{"compound": "TaMoPt6", "space_group": "P-6m2", "method": "PBEsol+DMFT", "calculated E_gap [eV]": 0.0}